Compound, Space group, Theory, Remark, net magnetization [μB per atom]
VTi2TeSe4, No. 2, r²SCAN+rVV10, the magnetic order is undecided, 0.00
AgPd5Te, No. 123, DFT (r2SCAN), -, 0.00
MnCuOSe, No. 164, r²SCAN+rVV10, -, 0.00
MoV2O6, No. 14, r²SCAN+U, -, 0.44
Zr2PbBaO6, No. 26, DFT (r2SCAN), -, 0.00
As2TeS2, No. 36, optB86b-vdW, -, 0.00
Al14K4Sb9, No. 146, DFT (r2SCAN), -, 0.00
Co2WNb, No. 225, DFT (r2SCAN), -, 1.07